Computed values

| crystal | symmetry | functional | heat of formation [eV per atom] |
|---|---|---|---|
| Fe3Ho2Si5 | P4/mnc, #128 | r2SCAN meta-GGA | -0.57 |